PbHg2S3 [Cc] by HSE06 => theoretical band gap 1.76 eV
Te2Se [R3m], -2.4% (0001) biaxial strain by r²SCAN+D3(BJ) => energy relative to the unstrained cell 9.466 meV/atom, mean in-plane stress, positive in tension -2.111 GPa
RuCrMo2N4 [P-3m1], P-3m1 ordering, 18% unlike pairs by optB86b-vdW => density of states within about 0.4 eV of the Fermi level 0.701 states/eV per atom
CrAuTe2 [Cm] by N12 (remark: not the ground state; doubtful: it includes the strain energy of another functional's geometry) => formation energy 0.05 eV/atom
KScTe2 [R-3m] by r2SCAN => formation energy -1.49 eV/atom
Y5As4Te [Immm], on the lattice of Sc5As4Te by BEEF-vdW => density of states within about 0.2 eV of the Fermi level 0.165 states/eV per atom
NiPt2PdGe2 [P3m1], uniaxially strained by -1.5% along [1-100] by MACE-MPA-0 (machine-learned potential) => energy relative to the unstrained cell 1.116 meV/atom, uniaxial stress, positive in tension -1.568 GPa
Cu3Mo4YO12 [Im-3] by optB88-vdW => density of states within about 0.4 eV of the Fermi level 0.547 states/eV per atom
RuPu [Pm-3m], uniaxially strained by +0.8% along [110] by PBEsol+SOC (remark: doubtful) => density of states within about 0.2 eV of the Fermi level 2.428 states/eV per atom, largest spin moment on one atom 4.218 μB, largest orbital moment on one atom, in size 1.861 μB
ZrBi2Ag2O4Se2 [I4/mmm], +1.5% (001) biaxial strain by BEEF-vdW (remark: doubtful) => extinction coefficient at 589 nm 0.836
La3O8 [P-62m] by r2SCAN => density of states within about 0.4 eV of the Fermi level 1.381 states/eV per atom, elastic constant C11 71.41 GPa, elastic constant C12 107.1 GPa, elastic constant C13 7.96 GPa, elastic constant C33 187.0 GPa, elastic constant C44 2.17 GPa
InCs2Sb [P21/m] by HSE06 => theoretical band gap 0.79 eV